First-principles data

We ran MACE-MPA-0 (machine-learned potential) on orthorhombic ordered HgSe0.5Te0.5 (space group I2_12_12_1) and found that its configurational energy relative to the ordered P-4m2 structure containing 33% unlike pairs is -2.226 meV/atom.